According to HSE06, VGe (P213) (using the TaGe cell parameters) has a computed E_gap of 0.00 eV.
According to PBEsol, AgAlSnTeS3 (P1) has a computed E_gap of 1.25 eV.
According to M06, Mg2ZnO3 (P-6m2) (+2% biaxial strain in the (0001) plane) has a computed E_gap of 4.25 eV.
According to WC, ZnBeGe2As4 (I-42m) has a computed E_gap of 0.00 eV.
At the HSE06 level, WPt3In2 (P4/mmm) shows a computed E_gap of 0.00 eV.
At the r2SCAN level, Bi2Sr4O (I4mm) shows a computed E_gap of 1.30 eV.
According to HSE06, Zn4AuNi3Sr2 (Amm2) has a computed E_gap of 0.00 eV.
According to HSE06, AuCsSe3 (C2/c) (shear strain of +2.4% between the [001] and [010] directions) has a computed E_gap of 1.51 eV.
According to HLE17, Al2InP3 (Imm2) has a computed E_gap of 2.55 eV.
At the r2SCAN level, WNb2HfO10 (P4mm) shows a computed E_gap of 1.82 eV.
At the rMS-RPBEl level, NiAs-type TiAs (P63/mmc) (+4.5% shear strain between [11-20] and [1-100]) shows a computed E_gap of 0.00 eV.
According to TPSSh, Ba2TiPdO6 (Fm-3m) (on the lattice of Ba2ZrPdO6) has a computed E_gap of 1.31 eV.
At the PBEsol level, SrCO3 (R3m) (-2.25% biaxial strain parallel to (11-20)) shows a computed E_gap of 4.41 eV.
At the PBEsol level, AgCu2 (Fd-3m) shows a computed E_gap of 0.00 eV.
At the HSE06 level, Ag2SrS2 (I4/mmm) shows a computed E_gap of 1.55 eV.
At the optB86b-vdW level, NbKO3 (R-3) shows a computed E_gap of 3.94 eV.